First-principles data

cubic yttria (Ia-3, no. 206), aluminum-silicon pair (Al_Y–Si_Y), charge 0, spin 1/2, on the Y site with 6 O at a mean 2.28 Å and the Y site with 6 O at a mean 2.28 Å, about C1 symmetry, nucleus: Y with 6 O at 2.20 to 2.72 Å, with the most spin by HSE06 (remark: hardly checked against measurements for such a metal; this charge is never the stable one; the orbital term is left out, and may be large; the isotropic part lacks core polarization) → smallest-magnitude principal value of the ⁸⁹Y hyperfine tensor -80.6 MHz, intermediate-magnitude principal value of the ⁸⁹Y hyperfine tensor -81.7 MHz, largest-magnitude principal value of the ⁸⁹Y hyperfine tensor -94.9 MHz